DFT results

crystal  symmetry  theory  result
Bi2Si2Ti5  Cmce, orthorhombic  r2SCAN  Fermi-level DOS including spin-orbit effects 0.74 per eV per atom
BaMg2Au4Zn  R-3m  r2SCAN  Fermi-level DOS including spin-orbit effects 0.39 per eV per atom
IrLa3Si3  C2/m, monoclinic  r2SCAN  Fermi-level DOS including spin-orbit effects 0.58 per eV per atom; cohesive energy including spin-orbit coupling 5.44 eV per atom
HfIn3Zr2  Cmmm, orthorhombic  r2SCAN  Fermi-level DOS including spin-orbit effects 0.58 per eV per atom
CuLa2Sb4  P-4m2, tetragonal  r²SCAN+rVV10  Fermi-level DOS including spin-orbit effects 0.36 per eV per atom
ordered ScHf1.5Zr0.5  C2/c, monoclinic  r2SCAN  Fermi-level DOS including spin-orbit effects 1.20 per eV per atom; cohesive energy including spin-orbit coupling 5.23 eV per atom
BS2Se3Th6  C2/m, monoclinic  r2SCAN  Fermi-level DOS including spin-orbit effects 0.67 per eV per atom
S4SbZr  C2/m, monoclinic  r²SCAN+rVV10  Fermi-level DOS including spin-orbit effects 0.32 per eV per atom
Au5InSc6  Immm, orthorhombic  r2SCAN  Fermi-level DOS including spin-orbit effects 0.58 per eV per atom
Ge3Pt2RuSc3  Amm2, orthorhombic  r2SCAN  Fermi-level DOS including spin-orbit effects 0.48 per eV per atom
AlPt3Y2  P6_3/mmc, hexagonal  r2SCAN  Fermi-level DOS including spin-orbit effects 0.46 per eV per atom; cohesive energy including spin-orbit coupling 5.77 eV per atom
AmN3P  C222_1, orthorhombic  r2SCAN  Fermi-level DOS including spin-orbit effects 0.09 per eV per atom